| Compound | Space group | Case | Functional | Calculated band gap [eV] | experiment |
|---|---|---|---|---|---|
| Pt₁₀SiGe | P1̄ | - | HSE12 | 0.00 | - |
| CdO (cadmium oxide) | R3m | - | HSE06 | 1.05 | CdO (Fm-3m): optical gap = 2.3 eV (direct) |
| Sc2AsTe | P63/mmc | - | MN15-L | 0.00 | - |
| Al₂Se₃ (aluminum selenide) | P3m1 | - | HLE17 | 2.30 | Al2Se3 (α): band gap = 3.1 eV |
| CdSn₂Pb₃Te₆ | C2/m | - | PBEsol | 0.00 | - |
| VSb₂ (vanadium diantimonide) | I4/mcm | (110) biaxial strain, ε∥ = -3%, ε⊥ = 0 | r²SCAN+D3(BJ) | 0.00 | - |
| Ga₂Li₂S₃Se | C2 | - | PBEsol | 2.74 | - |
| MgO (magnesium oxide) | P4₂/mnm | uniaxial [110] strain of -0.5% | DD-r²SCANH | 7.00 | unstrained MgO (phase not stated): band gap = 7.8 eV (bulk value, approximate) |